According to dielectric-dependent range-separated hybrid r²SCAN, B interstitial inside the layer of free-standing monolayer 2H-MoSe2 has an equilibrium charge state at midgap of 0.00 e, a maximum stable charge state of 1 e and a stable charge state, min. of -1 e.
According to r2SCAN, Al2Y [Fd-3m] (remark: not checked against measurements) has an E_f(Schottky) per formula unit, defects at infinite separation of 5.16 eV, an exchange antisite (A_B + B_A) formation energy, defects far apart of 3.89 eV, an Al Frenkel defect formation energy per pair, non-interacting limit of 5.61 eV and an Y Frenkel defect formation energy per pair, non-interacting limit of 8.09 eV.